DFT results

r2SCAN run on PdAs2O6 (palladium metaarsenate) (space group P-31m, trigonal), (10-12) face finished: surface energy = 1.02 J/m2
r2SCAN run on Hg1 Mg1 Te2 (001) (space group P-4m2, tetragonal) (remark: may be polar) finished: surface energy = 0.97 J/m2
r2SCAN run on NdGaO3 (neodymium gallate) (space group Pnma, orthorhombic), (121) face finished: surface energy = 1.34 J/m2
r²SCAN+rVV10 run on MgZnTeS (space group P3m1), (10-10) surface finished: surface energy = 0.51 J/m2
r2SCAN run on Ca1 F1 Li1 O6 Ta2 (011) (space group Imma, orthorhombic) (remark: may be polar) finished: surface energy = 2.20 J/m2
r2SCAN run on Pb1 Rh1 Te1 (11-1) (space group P21/c, monoclinic) finished: surface energy = 0.76 J/m2
r2SCAN run on GaAl4Sb5 (space group Imm2), (100) surface finished: surface energy = 0.64 J/m2
r2SCAN run on C3 Ga1 Nb4 (10-11) (space group P63/mmc, hexagonal) finished: surface energy = 2.31 J/m2
r2SCAN run on Co6 Ga1 Mn5 (001) (space group Cmmm, orthorhombic) finished: surface energy = 2.14 J/m2
r2SCAN run on Rh2 Th5 (201) (space group C2/c, monoclinic) finished: surface energy = 1.23 J/m2
r2SCAN run on A15 V3Au (210) (space group Pm-3n, cubic) finished: surface energy = 2.27 J/m2
PBEsol run on In4 S8 Sb1 (100) (space group Cm, monoclinic) (remark: perhaps lowered by a distortion) finished: surface energy = 0.12 J/m2
r2SCAN run on Ca3 Fe2 O12 Si1 Zr2 (100) (space group I41/acd, tetragonal) (remark: may be polar) finished: surface energy = 1.44 J/m2
r2SCAN run on Hf5 Sc1 Si4 (211) (space group P4/m, tetragonal) finished: surface energy = 2.00 J/m2
r2SCAN run on La1 Mg1 O6 Ru1 Sr1 (10-1) (space group Pc, monoclinic) finished: surface energy = 1.51 J/m2
r2SCAN run on Ag2 Hg1 Se4 Si1 (103) (space group I-42m, tetragonal) finished: surface energy = 0.31 J/m2
r²SCAN+rVV10 run on S2 Sb2 Te1 (401) (space group C2/m, monoclinic) finished: surface energy = 0.20 J/m2
r2SCAN run on F6 K3 Tb1 (10-1) (space group P21/c, monoclinic) finished: surface energy = 0.36 J/m2
r2SCAN run on C5 Ca4 Ni2 Ru1 (001) (space group C2/m, monoclinic) finished: surface energy = 0.78 J/m2
PBEsol run on P4 Ti1 W3 (210) (space group Pm, monoclinic) finished: surface energy = 2.09 J/m2
r2SCAN run on Ba1 Cu1 La1 Te3 (011) (space group Cmcm, orthorhombic) finished: surface energy = 0.37 J/m2
r2SCAN run on Eu2 H6 Rh1 (111) (space group Fm-3m, cubic) finished: surface energy = 0.58 J/m2
r²SCAN+rVV10 run on Pb1 Sn1 Te2 (21-34) (space group R-3m, rhombohedral) finished: surface energy = 0.38 J/m2
r2SCAN run on Hf1 Zr7 (11-22) (space group P-6m2, hexagonal) finished: surface energy = 1.96 J/m2
r2SCAN run on K2 O4 Zn3 (110) (space group C2/c, monoclinic) (remark: may be polar) finished: surface energy = 0.94 J/m2
r²SCAN+rVV10 run on Bi1 Ga2 Se4 (100) (space group P4/nnc, tetragonal) finished: surface energy = 0.36 J/m2
r2SCAN run on Al1 Bi3 O6 (110) (space group Cmc21, orthorhombic) finished: surface energy = 0.36 J/m2
r2SCAN run on Ba2 Bi1 O6 Sc1 (210) (space group Fm-3m, cubic) finished: surface energy = 1.23 J/m2
r²SCAN+rVV10 run on Hf3C2O (space group C2/m), (20-3) surface finished: surface energy = 2.28 J/m2
r2SCAN run on La1 Mn4 Si4 Y1 (102) (space group P4/mmm, tetragonal) finished: surface energy = 1.47 J/m2
r²SCAN+rVV10 run on O4 Pb1 Zr1 (101) (space group I41/a, tetragonal) finished: surface energy = 1.36 J/m2
r²SCAN+rVV10 run on Bi2 Cd1 Sr1 (100) (space group I4/mmm, tetragonal) finished: surface energy = 0.69 J/m2